Task: estimate the HSE06 result for the (001) TlCs surface (Fddd, no. 70) (terminated by Cs over Cs and 2 Tl, from the bulk band edges).
Answer: electron affinity (EA) 1.42 eV

Task: estimate the r2SCAN+rVV10 result for Nb$_2$Te (P4/nmm, no. 129).
Answer: heat of formation -0.35 eV atom⁻¹

Q: What does r²SCAN give for the (01-12) surface of Mg2NiCu3 (R-3m) (ending in half a plane of Cu over Mg)?
A: The E$_{surf}$ is 1.55 J m⁻².

Task: estimate the r2SCAN+rVV10 result for Ag2SnSe3 (Imm2).
Answer: Fermi-level DOS including spin-orbit effects 0.03 per eV per atom

Q: What does r²SCAN give for the (112) ordered Ba$_{0.75}$Sr$_{0.25}$F$_2$ surface (I4/mmm, no. 139) (terminated by F over 3 F, from the bulk band edges)?
A: The electron affinity (EA) is 0.60 eV.

Q: What does r²SCAN give for the (110) Al$_4$Ag$_8$La surface (I4/mmm, no. 139) (terminated by half a layer of Al over 2 Ag)?
A: The perpendicular relaxation of the outermost aluminum atoms away from the slab's central plane is -0.03 angstrom.

Q: What does HSE06 give for a vacancy of N next to interstitial H in BN (F-43m) (remark: v_N–H_i can rearrange into a lower defect; v_N can rearrange into a lower defect)?
A: The complex binding energy for Va$_{N}^{•}$ + H$_{i}^{×}$ -> (Va$_{N}$–H$_{i}$)$^{•}$ (> 0 is attractive) is 4.05 eV and the complex binding energy for Va$_{N}^{•}$ + H$_{i}$′ -> (Va$_{N}$–H$_{i}$)$^{×}$ (> 0 is attractive) is 4.63 eV.

Q: What does r2SCAN with HSE06 band edges give for Tb$_{Li}$ in RuMg$_2$LiH$_7$ (P6$_3$/mmc, no. 194) (remark: further charges may be stable)?
A: The zero-phonon transition energy for hole capture by the q = +1 defect is 3.66 eV, the reorganization energy for hole capture by the q = +1 defect is 0.49 eV, the mean phonon energy E$_{ph}$ for capture of a hole by the +1 charge state is 103 meV, the lower bound on the Huang–Rhys factor S for hole capture in charge state +1 is 4.7, the ΔE$_b$ (classical, nonradiative hole capture, q = +1) is 5.21 eV and the emission peak energy for radiative hole capture in charge state +1 is 3.18 eV.

Q: What does r²SCAN give for F$_{O}$ in Si$_2$N$_2$O (Cmc2$_1$, no. 36)?
A: The metastable (1+/0) charge transition level above the VBM is 3.77 eV and the metastable (0/1−) charge transition level above the VBM is 2.57 eV.

Task: estimate the PBE0 result for a nearest-neighbor F$_{O}$–Y$_{Ge}$ pair in hexagonal GeO$_2$ (remark: Y_Ge can rearrange into a lower defect).
Answer: complex binding energy for F$_{O}^{•}$ + Y$_{Ge}^{×}$ -> (F$_{O}$–Y$_{Ge}$)$^{•}$ (> 0 is attractive) 1.44 eV, complex binding energy for F$_{O}^{•}$ + Y$_{Ge}$′ -> (F$_{O}$–Y$_{Ge}$)$^{×}$ (> 0 is attractive) 1.96 eV and complex binding energy for F$_{O}$′ + Y$_{Ge}$′ -> (F$_{O}$–Y$_{Ge}$)′′ (> 0 is attractive) 0.21 eV

Task: estimate the r2SCAN+U on a learned potential's paths result for Ca migration by the interstitial mechanism in CaNi2Fe(PO4)3 (Imma) (charge: 2, path: the easiest that leads in all three directions).
Answer: 3D migration barrier 2.72 eV

Task: estimate the r2SCAN with HSE06 band edges result for Va$_{S}$ in ZnHg$_2$S$_3$ (Cmc2$_1$, no. 36) (8b position, fractional coordinates 0.16, 0.18, 0.39, optimal growth conditions for forming the defect).
Answer: formation energy with the Fermi level at midgap 0.78 eV

Task: estimate the r²SCAN result for S on O's site next to a vacancy of O in monoclinic HfO2 (P21/c) (remark: a level of S_O–v_O may be missing).
Answer: metastable (5+/4+) charge transition level above the VBM -0.52 eV, metastable (4+/3+) charge transition level above the VBM 1.25 eV, metastable (3+/2+) charge transition level above the VBM 0.39 eV, metastable (0/1−) charge transition level above the VBM 4.52 eV and metastable (1−/2−) charge transition level above the VBM 4.54 eV

Q: What does r2SCAN with HSE06 band edges give for V on Ca's site in Ca2B6O11 (P21/c) (site 4e at 0.42 0.16 0.64, in the growth that favours it most)?
A: The E$_{form}$ at the VBM (q = -3) is 19.47 eV.

Task: estimate the r2SCAN+rVV10 with HSE06 band edges result for S$_{P}$ in BaP$_3$ (C2/m, no. 12) (Wyckoff 8j, (x, y, z) = (0.08, 0.27, 0.71), defect E$_f$ minimized over growth conditions) (remark: further charges may be stable).
Answer: formation energy with the Fermi level at midgap 1.34 eV

Q: What does r²SCAN give for the (001) surface of LaCo2Ge2 (I4/mmm) (ending in half a plane of La over Ge)?
A: The local magnetic moment of the topmost Co atoms is 1.38 Bohr magnetons.